Computed values

CCHCHCCO* on Pt(111) by RPBE//rev-vdW-DF2 (remark: the same calculation in rev-vdW-DF2 missed its lab check) -> formation energy (gas-phase references: CH4, H2O, H2) 7.78 eV
amorphous Ga-Zn mixed oxide with a molar Ga-to-Zn ratio of 1:2, O atom (bonded to 2 Ga and 2 Zn at 1.86 to 2.45 Å), non-defective cell, melt-quench realization 4 by r2SCAN with semicore states (remark: such values missed their lab check; a learned potential made the glass) -> nuclear quadrupole coupling constant C_Q of ¹⁷O -3.66 MHz
AlN(10-10) clean surface, reaction Mg(C5H5)2(g) → MgC5H5* + C5H5* (dissociative adsorption; MgC5H5 goes to the Al atom and C5H5 to the N atom) at two top atoms that face each other across a trough (bare Al and bare N), A = 1.23 nm² per surface cell by r2SCAN+rVV10 (remark: crowded by its periodic images; the saddle covers only part of the step) -> ZPE correction to the activation barrier, relative to the adsorbed state -0.04 eV, change in the transition-state energy on including ZPE, versus separated reactants -0.05 eV
wurtzite ZnO (space group P63mc), Ir on Zn's site, net spin 0 μB at charge +3 and 1 μB at charge +2 by HISS (remark: the carrier changes its orbital on the way; such barriers missed their lab check, and real ones can be far lower) -> Marcus barrier for conduction-band electron capture by the +3 charge state 0.27 eV, classical hole capture barrier at charge +2 from the configuration coordinate diagram 0.01 eV, nonradiative hole capture barrier in the Marcus approximation, charge state +2 before capture 0.01 eV
bare GaN(10-10), surface Ga atom (bonded to 3 N, and to C of the adsorbate; 0.1 Å above the adsorbate-free surface's top heavy atom; one of 2 alike) beside reacted AlEt3 (split into C2H5Al (on Ga and N) and 2 × C2H5 (on Ga)), coverage 1.01 per nm² by HSE06 ΔSCF on r2SCAN+rVV10 geometries (remark: its lab check passed, but had no case like this; other products may be lower) -> Ga 2p3/2 core-level shift with respect to the substrate line -0.02 eV
near-interface V_O for SiO2 on the polar c-plane faces of 4H-SiC, 2.6 Å into the amorphous SiO2 from interface 2, the C face, (000-1), of 4H-SiC against SiO2, total charge 0, reaction: Si-Si + H2O → Si-OH + H-Si by r²SCAN (remark: one path at one site in one model; the top is that of the reactants' approach, before the bond breaks; the reactants have a lower arrangement; the bond breaks after this top; only H's modes are counted, with one too many at the saddle; not checked against measurements) -> ΔZPE of the forward barrier for H -0.008 eV, zero-point energy contribution to the forward reaction barrier for deuterium -0.005 eV, zero-point energy correction to the reverse barrier for hydrogen 0.056 eV, zero-point correction to the reverse barrier with deuterium 0.040 eV, zero-point energy correction to the reaction energy, with hydrogen -0.064 eV, ΔE_ZPE (reaction, D) -0.045 eV
silicon (001) (clean, 2x1 reconstruction), band of the C-Si stretch of SiH3 bonded to C (mixed with the skeletal bend at C bonded to four Si; one mode per cell) at the reacting site after the step SiH4(g) → SiH3* + H* (at the two atoms of one dimer (bare Si and bare C)), in-plane cell area of 2.4 nm² by PBEsol (remark: not checked against measurements; another conformer than in r2SCAN+rVV10; the product may have lower forms) -> I_IR per cell (E ⊥ surface) 0.5 km/mol
gaseous SiMe3(NCO), name: (isocyanato)trimethylsilane by binary-encounter-Bethe (BEB) theory on G0W0 levels//ωB97X-D3(BJ) (remark: this method missed its lab check) -> maximum total electron-impact ionization cross section 17.1 Å²
exchange reaction CrO2Cl2(g) + SiH3N(CH3)2(g) → CrO2(N(CH3)2)Cl(g) + SiH3Cl(g) by transition-state theory with Eckart tunneling on CCSD(T)//ωB97X-D3(BJ) (remark: not checked against measurements; its basis overbinds saddles with such heavy atoms, so the barrier is probably too low) -> log10(k_∞/cm³ molecule⁻¹ s⁻¹) at 100 °C -18.5, log10(k_∞/cm³ molecule⁻¹ s⁻¹) at 200 °C -18.1, log10(k_∞/cm³ molecule⁻¹ s⁻¹) at 300 °C -17.7, log10(k_∞/cm³ molecule⁻¹ s⁻¹) at 400 °C -17.4
a shorted capacitor of wurtzite Zn0.67Mg0.33O (0001) between Zr(0001) electrodes, 8 cation planes thick, ordered alloy with zigzag chains of the rarer cation, hcp Zr strained to fit the film, single domain, planes counted from the interface that the polarization points away from by r2SCAN+rVV10 (remark: not checked against measurements; an interface reacted) -> local density of states at the Fermi energy in cation plane 1 0.15 per eV per cation, local density of states at the Fermi energy in cation plane 2 0.016 per eV per cation, local density of states at the Fermi energy in cation plane 3 0.010 per eV per cation, local density of states at the Fermi energy in cation plane 4 0.0068 per eV per cation, local density of states at the Fermi energy in cation plane 5 0.0034 per eV per cation, local density of states at the Fermi energy in cation plane 6 0.0031 per eV per cation
amorphous In-Zn mixed oxide with a molar In-to-Zn ratio of 1:5, O atom (bonded to 1 In and 3 Zn; 3.25 Å from the defect) at interstitial H (charge +1; as a hydroxyl; nearest metals In at 2.5 Å, Zn at 2.5 Å, Zn at 2.6 Å, Zn at 2.8 Å and Zn at 2.8 Å) by HSE06 on r2SCAN geometries (remark: such values missed their lab check; a learned potential made the glass; includes a lasting rearrangement of the glass) -> nuclear quadrupole coupling constant C_Q of ¹⁷O -3.59 MHz
amorphous Ga2O3, O atom (neighbours Ga at 1.81 Å (which has 4 O), Ga at 1.85 Å (4 O), Ga at 2.01 Å (4 O); 2.46 Å from the defect) at an O vacancy with one H 2.1 Å away (charge -1; as H on metal; the missing O was bonded to 3 Ga; the metals nearest to the vacant site are Ga at 1.4 Å, Ga at 1.6 Å, Ga at 2.2 Å, Ga at 3.2 Å and Ga at 3.6 Å) by r²SCAN (remark: such values missed their lab check; a learned potential made the glass; metals trap two of the electrons; the sign means little, as η is near 1) -> nuclear quadrupole coupling constant C_Q of ¹⁷O -5.01 MHz, quadrupolar asymmetry 0.97